{"compound": "a-Si3N4 with 4.3 NH2 and 4.3 NH groups per nm² after chemisorption of Mo(cht)(CO)3 as Mo(cht)(CO)2* with loss of CO", "system": "reaction Mo(cht)(CO)2* + H2 → MoH(CO)2(cht·H)*, 1.16 nm² of surface per supercell", "method": "r2SCAN+rVV10", "remark": "its edge-sharing tetrahedra may be unusually reactive; one patch of a glass that a learned potential made; the slab has a lower form", "length of the new H-C bond in the product [Å]": 1.14, "length of the new Mo-H bond in the product [Å]": 1.78}
{"compound": "otherwise hydrogen-covered 4H-SiC(000-1)", "system": "reaction BH2* → BH* + H* (decomposition of an adsorbed fragment; the group's H moves to a surface C atom that is two bonds from its site) at two neighbouring top atoms (C-BH2 and bare C), slab model with a 0.98 nm² lateral cell", "method": "r2SCAN+rVV10", "length of the new H-C bond in the product [Å]": 1.10}
{"compound": "a-Al2O3 (7.2 OH/nm²)", "system": "reaction O-H* + Ru(tmm)(CO)3 → O-Ru(CO)3(tmm·H)* (Ru(tmm)(CO)3 = tricarbonyl(trimethylenemethane)ruthenium), 1.11 nm² of surface per supercell", "method": "r2SCAN+rVV10", "remark": "one patch of a glass that a learned potential made; the slab has a lower form", "length of the new H-C bond in the product [Å]": 1.09, "length of the new Ru-O bond in the product [Å]": 2.03}
{"compound": "methyl-terminated amorphous SiO2 with residual OH (2.8 Si-CH3 and 1.4 OH per nm²), a model of SiOCH", "system": "reaction O-H* + Ru(tmm)(CO)3 → O-Ru(CO)3(tmm·H)* (Ru(tmm)(CO)3 = tricarbonyl(trimethylenemethane)ruthenium), 1.45 nm² of surface per supercell", "method": "r2SCAN+rVV10", "remark": "one patch of a glass that a learned potential made; the slab may have a lower form", "length of the new H-C bond in the product [Å]": 1.09, "length of the new Ru-O bond in the product [Å]": 2.06}